First-principles data

Formula; Symmetry; System; Method; Remark; Quadrupole coupling eQVzz/h of ⁹¹Zr [MHz]
monoclinic zirconium(IV) oxide; P2_1/c, #14; O vacancy, charge -1, spin 1/2, on the O site with 4 Zr at a mean 2.21 Å, about C1 symmetry, nucleus: Zr with 7 O at 2.05 to 2.29 Å, 5.81 Å from the atom with the most spin; PBEsol on HSE06 geometries; not checked against measurements; -23.7